DFT results

* InZr2Se4 (P2/m): r2SCAN phonon-limited resistivity at 300 K along the best direction in r2SCAN, with any correction for spin-orbit coupling 75.60 μΩ cm
* beta-MoSi2 (P6222), (11-21) surface: r2SCAN surface energy 2.08 J/m2
* In4S3 (Pnnm), temperature: 300: PBEsol lattice thermal conductivity in its best direction at 300 K by the Boltzmann equation in PBEsol 1.12 W/(m K), mean lattice thermal conductivity with one isotope of each element at 300 K by the Boltzmann equation in PBEsol 0.78 W/(m K), share of the heat-carrying phonons' scattering that is by four-phonon collisions at 300 K by the Boltzmann equation in PBEsol 17.1 %, free path beyond which half of the heat is carried at 300 K by the Boltzmann equation in PBEsol 21.4 nm, lattice thermal conductivity along a at 300 K by the Boltzmann equation in PBEsol 0.57 W/(m K), lattice thermal conductivity along b at 300 K by the Boltzmann equation in PBEsol 0.62 W/(m K)
* As2Se5 (Cc): r2SCAN+rVV10 bulk modulus 15 GPa
* AuInO2 (R-3m): r2SCAN+rVV10 shear modulus 35 GPa, Young's modulus 96 GPa
* Na2ZnSnO4 (I-4): r2SCAN+rVV10 bulk modulus 57 GPa
* ScAl3(BO3)4 (R32): r2SCAN+rVV10 density 3.46 g/cm³, energy above competing phases 16 meV/atom, cohesive energy 6.82 eV/atom
* Li3YSb2 (P-3m1): r2SCAN+rVV10 bulk modulus 48 GPa
* Ag3Cu6Cd3SnSb3S13 (R3), temperature: 300: Boltzmann equation in PET-MAD, on a structure that the potential relaxed and DFT didn't mean width of the phonons, as a share of their frequency, at 300 K by the Boltzmann equation in a learned potential 12.26 %
* 2H-CuScO2 (P6_3/mmc), temperature: 300: Boltzmann equation in r2SCAN mean lattice thermal conductivity at 300 K by the Boltzmann equation in r2SCAN 24.72 W/(m K), lattice thermal conductivity in its worst direction at 300 K by the Boltzmann equation in r2SCAN 20.37 W/(m K), ratio of the best direction's lattice thermal conductivity to the worst's at 300 K by the Boltzmann equation in r2SCAN 1.64, mean width of the phonons, as a share of their frequency, at 300 K by the Boltzmann equation in r2SCAN 1.39 %, share of the lattice thermal conductivity that is tunnelling between modes at 300 K by the Boltzmann equation in r2SCAN 0.90 %
* SrMo2O7 (C2/c): r2SCAN bulk modulus 12 GPa
* TlPb6BiNiSi6O21 (P-1): r2SCAN density 6.85 g/cm³, energy above competing phases 21 meV/atom, cohesive energy 5.30 eV/atom
* Co3BeSi4 (R-3m): r2SCAN magnetic moment 0.00 μB/atom
* BiCd2BF4 (C2), wavelength: 580, thickness: 600, diameter: 10, bias: 0.5, gap: HSE06, bands: semilocal: a photodiode's simulation (drift-diffusion, with HSE06's gap and AMSET on r2SCAN's bands) (remark: without piezoelectric scattering) photodiode bandwidth 6.99 GHz, bandwidth-efficiency product 6.99 GHz, saturation current density 364.7 A/cm²
* MoTcB4 (Pmmn): r2SCAN shear modulus 254 GPa, Young's modulus 597 GPa
* TiV2O7 (Pa-3): r2SCAN+U+rVV10 magnetic moment 0.00 μB/atom